First-principles data

MnAl5 (P21/m, No. 11), Pb atom occupying an Al lattice site (Pb_Al) (site 4 of 4), sublattice concentration 1/30 | HISS | density of states within about 0.4 eV of the Fermi level: 0.304 states/eV per atom
Pd5CuSe8 (I-4m2, No. 119) | r²SCAN+D3(BJ)-ATM | density of states within about 0.4 eV of the Fermi level: 0.468 states/eV per atom
Zr10FeSb5 (C2, No. 5), Hf atom occupying a Zr lattice site (Hf_Zr) (6-fold site), sublattice concentration 1/20 | HSE12s | density of states within about 0.4 eV of the Fermi level: 0.540 states/eV per atom | largest spin moment on one atom: 3.462 μB
Ir4Rh6NiPt3 (P1, No. 1) | DFT (PBEsol) | density of states within about 0.4 eV of the Fermi level: 1.334 states/eV per atom | energy of mixing from Ir2Rh3Pt2 and Ir2Rh3Ni2 in the C2/m structure: 2.309 meV/atom
Fe9Co2Pt (P4/mmm, No. 123), neutral Co vacancy (V_Co), 24-atom simulation cell | SCAN+rVV10 | density of states within about 0.4 eV of the Fermi level: 0.556 states/eV per atom | spin polarisation near the Fermi level: -49.51 % | net spin moment of the cell: 56.29 μB | largest spin moment on one atom: 2.979 μB
ZrTa2AlC2 (P63/mmc), neutral Zr-on-Al antisite, 48-atom cell | DFT (PBEsol) (remark: doubtful: the average over energy may be far from the value at the Fermi level itself, and can even change the other way) | density of states within about 0.4 eV of the Fermi level: 0.331 states/eV per atom
AgAl (P21/m, No. 11), neutral Ne interstitial (Ne_i), 32-atom simulation cell | DFT (PBEsol) | density of states within about 0.4 eV of the Fermi level: 0.232 states/eV per atom
LaCo4B (P6/mmm) | DFT (r2SCAN) | density of states within about 0.4 eV of the Fermi level: 0.864 states/eV per atom | spin polarisation near the Fermi level: -62.55 % | largest spin moment on one atom: 1.863 μB
Y6Pt13Ga4 (Im-3m, No. 229), Ni atom occupying a Pt lattice site (Ni_Pt) (next to 6 Y), sublattice concentration 1/26 | DFT (PBEsol) | density of states within about 0.4 eV of the Fermi level: 0.397 states/eV per atom
SnSi5 (P3m1, No. 156) | N12-SX | density of states within about 0.4 eV of the Fermi level: 0.041 states/eV per atom
Ni2AgTe3 (P-3m1, No. 164), neutral Ag vacancy (V_Ag), 36-atom simulation cell | DFT (r2SCAN) | density of states within about 0.4 eV of the Fermi level: 0.344 states/eV per atom
Cu3Sn (P63/mmc, No. 194), Ni atom occupying a Cu lattice site (Ni_Cu), sublattice concentration 1/18 | HISS | density of states within about 0.4 eV of the Fermi level: 0.217 states/eV per atom
UCr6P4 (P-6m2), neutral Cr-on-P antisite (9-fold site), 33-atom cell | DFT (r2SCAN) | density of states within about 0.4 eV of the Fermi level: 1.057 states/eV per atom
Al2In2SbTe3 (Imm2, No. 44) | WC | density of states within about 0.4 eV of the Fermi level: 0.345 states/eV per atom
Fe2CoAl4 (I4/mmm), neutral Fe vacancy, 28-atom cell | DFT (r2SCAN) (remark: doubtful: the average over energy may be far from the value at the Fermi level itself, and can even change the other way) | density of states within about 0.4 eV of the Fermi level: 0.673 states/eV per atom
Fe2Pt5Ni3 (P4/mmm) | DFT (PBEsol) | density of states within about 0.4 eV of the Fermi level: 1.252 states/eV per atom | spin polarisation near the Fermi level: -28.07 % | largest spin moment on one atom: 2.907 μB